compound & system & functional & remark & result \\
\hline
GaN(0001), with three Cl for every four top Ga atoms & ligand transfer Cl* + Al(CH3)3 → CH3* + AlCl(CH3)2, which hands CH3 to a top Ga atom (originally bonded to 3 N and 2 Cl), 1.05 nm² cell & ωB97M-V//r2SCAN+rVV10 & not checked against measurements; other bonds change too; the polar slab has an unscreened field & E_rxn, isolated reactants to isolated products -0.63 eV; ΔE_des of the gaseous product 0.54 eV \\
Cl transfer to the surface (Si2Cl6* → SiCl2SiCl3* + Cl*) on the Si-terminated C54-TiSi2(111) slab with a preadsorbed Si adlayer of 8.8 atoms nm⁻² & periodic surface cell of 1.36 square nanometres & optB88-vdW//rev-vdW-DF2 & not checked against measurements & energy of reaction with all species adsorbed separately -0.59 eV \\